Relaxed structures from a DFT study of Cd on Zn's site at the perfect screw dislocation in ZnTe (F-43m)

They can include metastable forms and reference structures, such as a clean host or a free molecule. Learned potentials proposed many of the starting structures, and made any amorphous part.

The defect in the dipole's cell (CdTe288Zn287), relaxed in r2SCAN:
576
Lattice="22.9788 -21.1906 2.1604 22.2197 21.1906 -2.162 0 0 17.2967" pbc="T T T"
Zn 32.449 11.057 -1.034
Te 14.891 10.083 -0.863
Te 29.922 10.248 -0.808
Zn 14.908 7.434 -0.744
Zn 17.391 10.965 -0.689
Te 17.387 13.61 -0.69
Zn 27.39 14.605 -0.671
Te 19.929 6.578 -0.552
Te 27.435 6.679 -0.573
Te 22.41 10.142 -0.595
Zn 24.9 11.053 -0.625
Te 24.897 13.702 -0.581
Zn 19.875 14.516 -0.573
Zn 22.414 7.494 -0.517
Zn 19.951 3.931 -0.36
Zn 27.407 4.039 -0.395
Te 19.855 17.162 -0.435
Zn 22.332 18.081 -0.392
Te 24.948 3.102 -0.301
Te 22.243 20.724 -0.113
Te 22.616 -0.47 0.072
Zn 17.652 0.376 0.069
Zn 25.071 0.467 0.063
Te 15.209 -0.554 0.159
Te 30.023 -0.411 0.166
Te 6.109 3.155 0.334
Zn 22.708 -3.113 0.351
Te 27.751 -3.941 0.468
Zn 38.78 3.87 0.469
Zn 15.232 -3.171 0.561
Zn 30.266 -3.085 0.586
Zn 8.558 4.101 0.639
Te 36.296 2.943 0.692
Te 8.596 6.723 0.767
Te 32.824 -7.495 0.879
Zn 12.747 -6.665 0.959
Te 12.742 -4.034 0.967
Zn 33.755 7.525 0.972
Te 11.116 10.143 1.035
Zn 11.128 7.494 1.137
Te 33.73 10.171 1.083
Te 10.224 -7.484 1.241
Zn 35.349 -6.685 1.164
Te 35.35 -4.057 1.158
Te 31.204 6.849 1.344
Zn 13.633 10.976 1.267
Te 13.687 2.945 1.42
Zn 28.661 11.102 1.389
Zn 7.663 -3.081 1.537
Cd 31.174 4.068 1.461
Te 16.163 6.532 1.458
Te 18.652 10.09 1.49
Te 26.169 10.193 1.528
Te 28.666 13.748 1.462
Zn 16.127 14.484 1.461
Zn 37.836 -3.178 1.558
Zn 16.172 3.87 1.648
Zn 18.655 7.44 1.585
Zn 26.167 7.547 1.591
Zn 21.142 11.001 1.562
Te 21.139 13.649 1.587
Zn 23.627 14.561 1.596
Te 5.15 -3.934 1.655
Te 23.683 6.63 1.658
Te 23.602 17.209 1.745
Te 21.23 3.056 1.84
Te 28.578 3.096 1.813
Zn 23.7 3.986 1.847
Te 37.822 -0.56 1.957
Te 7.424 -0.412 1.959
Zn 40.263 0.374 2.049
Zn 2.478 0.473 2.061
Zn 13.819 0.315 2.22
Zn 21.363 0.421 2.204
Te 18.909 -0.512 2.256
Te 26.312 -0.454 2.266
Zn 28.75 0.498 2.286
Te 21.623 -18.133 2.439
Zn 24.092 -17.203 2.436
Zn 9.686 0.695 2.44
Te 23.971 -3.994 2.539
Zn 18.969 -3.152 2.544
Zn 4.843 4.042 2.51
Te 24.066 -14.56 2.626
Zn 26.455 -3.095 2.59
Te 40.092 3 2.563
Zn 19.037 -13.751 2.697
Zn 26.549 -13.643 2.693
Zn 21.521 -10.193 2.721
Te 21.514 -7.546 2.697
Zn 24.003 -6.64 2.688
Te 16.494 -4.061 2.715
Te 16.544 -14.658 2.822
Te 19.031 -11.101 2.792
Te 26.549 -10.999 2.755
Te 29.048 -7.452 2.821
Zn 16.51 -6.698 2.823
Te 31.573 -3.923 2.822
Te 9.868 3.255 2.831
Zn 29.044 -10.098 2.891
Zn 14.025 -10.194 3.016
Zn 31.561 -6.581 2.993
Te 34.252 -0.518 3
Zn 35.069 3.924 2.985
Te 14.01 -7.556 3.086
Te 34.99 6.576 3.083
Zn 11.502 -3.087 3.161
Zn 34.11 -3.105 3.284
Zn 32.449 11.057 3.291
Te 36.607 -7.574 3.363
Te 11.641 -0.497 3.442
Te 12.394 6.58 3.356
Zn 8.961 -6.575 3.451
Zn 12.441 3.928 3.469
Te 14.892 10.082 3.462
Te 29.923 10.245 3.535
Te 8.972 -3.917 3.626
Zn 14.908 7.434 3.58
Zn 29.911 7.611 3.553
Zn 17.392 10.964 3.635
Te 17.388 13.609 3.635
Te 39.096 -4.069 3.73
Te 22.41 10.141 3.728
Zn 24.9 11.053 3.699
Te 24.897 13.701 3.743
Zn 27.39 14.604 3.653
Te 32.537 3.194 3.751
Te 19.929 6.577 3.772
Te 27.433 6.679 3.752
Zn 22.414 7.493 3.807
Zn 19.876 14.515 3.751
Zn 41.57 -3.155 3.9
Zn 3.866 -3.07 3.858
Te 17.477 3 3.875
Te 19.856 17.161 3.889
Zn 22.333 18.081 3.932
Te 24.946 3.1 4.045
Zn 19.95 3.93 3.965
Zn 27.402 4.041 3.969
Zn 32.326 0.638 4.092
Te 41.515 -0.513 4.188
Te 3.733 -0.424 4.185
Zn 36.428 0.304 4.215
Zn 43.968 0.423 4.241
Zn 6.169 0.541 4.178
Te 22.244 20.724 4.211
Te 22.614 -0.472 4.398
Zn 17.652 0.375 4.393
Zn 25.069 0.465 4.389
Te 15.208 -0.555 4.484
Te 30.027 -0.427 4.501
Te 25.358 -18.083 4.574
Zn 20.344 -17.259 4.639
Te 20.23 -4.031 4.719
Zn 22.707 -3.114 4.677
Te 6.11 3.156 4.658
Te 20.312 -14.613 4.834
Zn 22.797 -13.697 4.8
Te 27.746 -3.948 4.792
Zn 38.798 3.87 4.794
Te 27.815 -14.511 4.857
Te 22.79 -11.05 4.879
Zn 25.28 -10.142 4.909
Te 25.275 -7.494 4.865
Zn 20.253 -6.677 4.857
Zn 15.232 -3.171 4.886
Zn 30.258 -3.093 4.911
Zn 15.287 -13.758 5.026
Zn 17.771 -10.226 4.972
Te 17.766 -7.581 4.974
Zn 27.77 -6.598 4.955
Te 36.323 2.938 5.025
Zn 8.558 4.102 4.963
Zn 30.3 -13.607 5.065
Te 15.271 -11.107 5.146
Te 30.309 -10.97 5.079
Te 8.596 6.723 5.091
Te 32.823 -7.492 5.203
Zn 32.828 -10.142 5.314
Zn 12.747 -6.665 5.284
Te 12.741 -4.035 5.292
Zn 33.724 7.495 5.304
Te 11.116 10.144 5.359
Te 33.713 10.144 5.408
Zn 35.346 -6.674 5.488
Te 35.344 -4.044 5.482
Zn 11.128 7.495 5.461
Te 10.224 -7.484 5.567
Zn 13.633 10.979 5.59
Te 13.687 2.945 5.744
Te 31.19 6.726 5.677
Zn 28.657 11.109 5.721
Zn 31.146 4.106 5.844
Te 16.163 6.531 5.782
Te 18.652 10.09 5.815
Te 28.665 13.752 5.789
Zn 16.127 14.484 5.785
Zn 37.834 -3.178 5.884
Zn 7.663 -3.081 5.862
Zn 18.655 7.44 5.909
Zn 26.165 7.549 5.914
Te 26.166 10.195 5.854
Zn 21.142 11 5.886
Te 21.139 13.649 5.911
Zn 23.627 14.56 5.92
Te 5.15 -3.934 5.979
Zn 16.172 3.87 5.973
Te 23.681 6.63 5.983
Te 28.699 3.151 6.124
Te 23.602 17.209 6.069
Te 21.224 3.054 6.168
Zn 23.69 3.986 6.18
Te 37.812 -0.56 6.282
Te 7.424 -0.412 6.283
Zn 40.256 0.374 6.375
Zn 2.478 0.473 6.385
Zn 13.818 0.315 6.544
Zn 21.361 0.42 6.529
Te 18.907 -0.514 6.581
Te 26.328 -0.43 6.589
Zn 28.765 0.534 6.599
Te 21.623 -18.133 6.765
Zn 24.093 -17.203 6.76
Zn 9.686 0.695 6.764
Zn 4.844 4.042 6.834
Te 23.979 -3.984 6.863
Zn 18.967 -3.155 6.869
Zn 26.465 -3.076 6.913
Te 40.096 3 6.894
Te 24.066 -14.56 6.95
Zn 19.038 -13.749 7.021
Zn 26.549 -13.643 7.018
Zn 21.523 -10.19 7.046
Te 21.518 -7.542 7.021
Zn 24.006 -6.632 7.012
Te 16.492 -4.067 7.04
Te 16.547 -14.658 7.147
Te 19.033 -11.099 7.117
Te 26.549 -10.999 7.079
Te 29.048 -7.452 7.146
Zn 16.504 -6.705 7.147
Te 31.57 -3.924 7.145
Zn 29.044 -10.098 7.216
Te 9.868 3.255 7.155
Zn 14.011 -10.21 7.34
Zn 31.561 -6.581 7.319
Te 34.23 -0.494 7.322
Zn 35.05 3.928 7.288
Te 14.004 -7.569 7.41
Te 34.993 6.58 7.407
Zn 11.501 -3.088 7.486
Zn 34.098 -3.088 7.605
Zn 32.446 11.051 7.614
Te 36.606 -7.57 7.684
Te 12.393 6.58 7.68
Zn 8.961 -6.575 7.776
Te 11.641 -0.497 7.767
Zn 12.44 3.928 7.793
Te 14.892 10.083 7.784
Zn 14.908 7.434 7.904
Zn 29.915 7.59 7.863
Te 29.925 10.227 7.851
Te 8.971 -3.917 7.951
Te 32.473 3.259 7.959
Zn 17.391 10.965 7.959
Zn 24.898 11.054 8.024
Te 17.388 13.61 7.958
Zn 27.389 14.606 7.979
Te 39.096 -4.069 8.054
Te 19.928 6.578 8.097
Te 27.431 6.681 8.075
Zn 22.413 7.495 8.132
Te 22.408 10.142 8.053
Te 24.896 13.702 8.068
Zn 19.876 14.516 8.075
Zn 41.571 -3.155 8.224
Zn 3.867 -3.07 8.182
Te 17.476 3 8.2
Te 19.856 17.161 8.213
Zn 32.283 0.701 8.341
Zn 19.948 3.931 8.293
Zn 27.432 4.042 8.268
Zn 22.333 18.081 8.256
Te 24.969 3.106 8.359
Te 41.515 -0.514 8.51
Te 3.733 -0.425 8.509
Zn 36.42 0.315 8.536
Zn 6.17 0.541 8.502
Te 22.244 20.724 8.535
Zn 43.968 0.422 8.564
Te 22.618 -0.468 8.722
Zn 17.651 0.374 8.718
Zn 25.073 0.471 8.712
Te 15.208 -0.557 8.809
Te 30.023 -0.413 8.819
Te 25.36 -18.083 8.898
Zn 20.347 -17.259 8.966
Te 20.232 -4.029 9.043
Zn 22.71 -3.111 9.001
Te 6.11 3.155 8.982
Zn 22.798 -13.696 9.124
Te 27.75 -3.939 9.116
Zn 38.781 3.872 9.114
Te 20.313 -14.612 9.158
Te 27.816 -14.511 9.181
Te 22.791 -11.049 9.203
Zn 25.281 -10.138 9.233
Te 25.277 -7.49 9.189
Zn 20.254 -6.675 9.181
Zn 15.231 -3.173 9.21
Zn 30.263 -3.084 9.235
Zn 15.289 -13.755 9.348
Zn 17.77 -10.225 9.296
Te 17.765 -7.58 9.298
Zn 27.772 -6.591 9.279
Te 36.296 2.944 9.337
Zn 8.558 4.101 9.287
Zn 30.301 -13.607 9.389
Te 30.31 -10.969 9.403
Te 8.596 6.723 9.416
Te 15.27 -11.106 9.469
Te 32.824 -7.491 9.527
Zn 32.829 -10.141 9.638
Zn 12.745 -6.669 9.607
Te 12.741 -4.038 9.616
Zn 33.725 7.496 9.628
Te 11.116 10.144 9.683
Te 33.714 10.146 9.732
Zn 35.346 -6.667 9.808
Te 35.341 -4.035 9.8
Zn 11.128 7.495 9.785
Te 10.223 -7.49 9.89
Zn 13.633 10.979 9.912
Te 31.19 6.731 9.999
Zn 28.661 11.099 10.037
Te 13.686 2.944 10.068
Zn 31.148 4.111 10.125
Te 16.162 6.531 10.106
Te 18.651 10.091 10.139
Te 28.666 13.745 10.11
Zn 16.126 14.487 10.108
Zn 37.832 -3.174 10.205
Zn 7.663 -3.082 10.186
Zn 18.654 7.441 10.233
Zn 26.165 7.549 10.238
Te 26.167 10.195 10.177
Zn 21.141 11.002 10.21
Te 21.138 13.65 10.235
Zn 23.626 14.561 10.244
Te 5.149 -3.933 10.305
Zn 16.169 3.87 10.297
Te 23.682 6.631 10.306
Te 28.702 3.158 10.443
Te 23.602 17.21 10.394
Te 21.233 3.057 10.489
Zn 23.704 3.987 10.496
Te 37.812 -0.555 10.599
Te 7.424 -0.412 10.608
Zn 40.257 0.374 10.696
Zn 2.478 0.474 10.709
Te 18.91 -0.512 10.905
Te 26.33 -0.426 10.912
Zn 13.818 0.314 10.868
Zn 21.363 0.423 10.853
Zn 28.766 0.543 10.921
Te 21.627 -18.134 11.089
Zn 24.095 -17.202 11.085
Zn 9.686 0.695 11.088
Te 23.981 -3.982 11.187
Zn 18.968 -3.154 11.193
Zn 26.467 -3.072 11.237
Te 40.092 3.001 11.208
Zn 4.843 4.042 11.159
Te 24.067 -14.559 11.274
Zn 19.038 -13.75 11.345
Zn 26.55 -13.642 11.342
Te 21.519 -7.541 11.345
Zn 24.007 -6.631 11.336
Te 19.032 -11.099 11.44
Te 26.55 -10.997 11.403
Zn 21.523 -10.189 11.369
Te 16.493 -4.066 11.364
Te 16.545 -14.657 11.47
Zn 29.045 -10.096 11.54
Te 29.049 -7.449 11.47
Zn 16.504 -6.704 11.471
Te 31.572 -3.921 11.469
Te 9.868 3.254 11.48
Zn 31.562 -6.579 11.643
Zn 35.045 3.932 11.608
Zn 14.011 -10.209 11.665
Te 14.004 -7.567 11.734
Te 34.243 -0.5 11.655
Te 34.995 6.582 11.731
Zn 11.501 -3.09 11.809
Zn 34.102 -3.091 11.934
Zn 32.447 11.052 11.939
Te 36.606 -7.571 12.004
Te 12.393 6.58 12.004
Zn 8.96 -6.578 12.099
Te 11.641 -0.499 12.09
Zn 12.44 3.928 12.117
Te 14.892 10.083 12.108
Te 32.472 3.256 12.234
Zn 14.908 7.434 12.228
Zn 29.917 7.592 12.187
Te 29.926 10.229 12.174
Te 8.971 -3.92 12.275
Zn 17.391 10.966 12.283
Zn 24.898 11.053 12.347
Te 17.387 13.611 12.282
Zn 27.388 14.607 12.298
Te 39.095 -4.066 12.376
Te 19.928 6.578 12.42
Te 27.432 6.683 12.4
Te 22.408 10.143 12.377
Te 24.896 13.702 12.391
Zn 19.875 14.516 12.399
Zn 41.57 -3.154 12.547
Zn 3.866 -3.068 12.506
Te 17.476 3 12.522
Zn 22.413 7.496 12.455
Te 19.855 17.162 12.537
Zn 32.284 0.699 12.645
Zn 19.948 3.931 12.61
Zn 27.434 4.045 12.59
Zn 22.332 18.081 12.58
Te 24.972 3.107 12.682
Te 41.515 -0.512 12.833
Te 3.733 -0.423 12.833
Zn 6.17 0.541 12.826
Zn 36.431 0.308 12.863
Zn 43.968 0.423 12.887
Te 22.244 20.724 12.858
Te 22.62 -0.467 13.045
Zn 17.652 0.375 13.041
Zn 25.074 0.473 13.036
Te 15.208 -0.556 13.132
Te 30.025 -0.41 13.139
Te 25.359 -18.083 13.223
Zn 20.345 -17.258 13.286
Zn 22.711 -3.11 13.325
Te 6.11 3.156 13.307
Zn 22.798 -13.695 13.448
Te 20.233 -4.028 13.367
Te 27.752 -3.937 13.44
Zn 38.794 3.875 13.431
Te 20.313 -14.611 13.481
Te 27.815 -14.51 13.505
Te 22.792 -11.048 13.526
Te 25.278 -7.489 13.513
Zn 20.255 -6.674 13.505
Zn 15.231 -3.172 13.534
Zn 17.771 -10.223 13.62
Zn 25.282 -10.138 13.556
Te 17.766 -7.579 13.622
Zn 27.773 -6.59 13.603
Zn 30.266 -3.082 13.559
Te 36.314 2.943 13.642
Zn 8.558 4.101 13.612
Zn 15.29 -13.753 13.672
Zn 30.301 -13.607 13.713
Te 30.309 -10.97 13.727
Te 8.596 6.723 13.74
Te 15.271 -11.104 13.794
Te 32.824 -7.493 13.851
Zn 12.745 -6.668 13.931
Te 12.741 -4.037 13.94
Zn 32.828 -10.142 13.962
Zn 33.731 7.497 13.954
Te 11.116 10.143 14.007
Zn 35.349 -6.677 14.131
Te 35.346 -4.048 14.123
Zn 11.128 7.495 14.11
Te 33.715 10.146 14.057
Te 10.223 -7.489 14.214
Zn 13.634 10.976 14.237
Te 31.194 6.731 14.32
Te 13.688 2.945 14.392
Zn 31.148 4.111 14.406
Te 16.162 6.532 14.43
Zn 28.657 11.111 14.354
Te 28.665 13.754 14.431
Zn 16.126 14.485 14.433
Zn 37.833 -3.174 14.53
Zn 7.663 -3.081 14.509
Te 18.651 10.091 14.463
Te 26.167 10.195 14.5
Zn 21.142 11.001 14.535
Te 5.149 -3.933 14.627
Zn 16.172 3.87 14.621
Te 23.681 6.632 14.629
Zn 18.655 7.44 14.557
Zn 26.166 7.548 14.564
Te 21.138 13.65 14.559
Zn 23.627 14.561 14.568
Te 23.602 17.21 14.718
Te 21.225 3.056 14.809
Te 28.706 3.159 14.768
Zn 23.691 3.988 14.811
Te 37.818 -0.556 14.928
Te 7.424 -0.412 14.932
Zn 40.26 0.376 15.02
Zn 2.478 0.473 15.033
Te 18.908 -0.513 15.228
Te 26.332 -0.425 15.236
Zn 13.819 0.315 15.192
Zn 21.362 0.421 15.175
Zn 28.767 0.544 15.244
Te 21.621 -18.133 15.413
Zn 24.091 -17.203 15.409
Zn 9.686 0.695 15.412
Te 23.982 -3.982 15.511
Zn 18.967 -3.154 15.516
Te 40.086 3.002 15.537
Zn 4.843 4.042 15.482
Te 24.065 -14.559 15.598
Zn 26.468 -3.072 15.562
Zn 19.04 -13.748 15.669
Zn 26.549 -13.643 15.666
Te 26.549 -10.998 15.727
Zn 21.524 -10.189 15.693
Te 21.52 -7.54 15.669
Zn 24.008 -6.631 15.66
Te 16.492 -4.065 15.687
Te 16.548 -14.655 15.793
Te 19.034 -11.098 15.764
Te 29.048 -7.452 15.793
Zn 16.504 -6.703 15.795
Te 31.574 -3.925 15.794
Te 9.869 3.255 15.804
Zn 29.044 -10.098 15.864
Zn 35.092 3.915 15.905
Zn 14.012 -10.208 15.99
Zn 31.561 -6.582 15.966
Te 34.265 -0.535 15.982
Te 14.005 -7.566 16.058
Zn 11.502 -3.087 16.133
Te 35.001 6.574 16.054
Te 36.607 -7.574 16.33
Zn 34.112 -3.119 16.263
Te 12.394 6.58 16.328
Zn 8.961 -6.574 16.423
Te 11.642 -0.497 16.414
Te 32.543 3.193 16.436
Zn 12.441 3.928 16.441
Zn 29.91 7.614 16.494
Te 8.972 -3.917 16.598
Te 39.096 -4.068 16.7
Zn 3.866 -3.07 16.83
Te 17.478 3.001 16.847
Zn 41.571 -3.154 16.872
Zn 32.292 0.657 16.938
Te 41.516 -0.512 17.157
Te 3.732 -0.424 17.157
Zn 36.432 0.311 17.196
Zn 43.969 0.423 17.212
Zn 6.169 0.541 17.15
Te 25.358 -18.083 17.546
Zn 20.34 -17.259 17.612
Te 20.231 -4.03 17.69
Te 20.311 -14.612 17.806
Te 27.815 -14.511 17.829
Zn 22.797 -13.696 17.772
Te 25.277 -7.492 17.837
Zn 20.255 -6.675 17.828
Te 22.791 -11.05 17.851
Zn 17.773 -10.223 17.943
Zn 25.281 -10.14 17.88
Te 17.767 -7.578 17.945
Zn 27.773 -6.594 17.926
Zn 15.291 -13.752 17.996
Zn 30.3 -13.608 18.037
Te 15.274 -11.103 18.117
Te 30.309 -10.971 18.051
Zn 32.828 -10.143 18.286
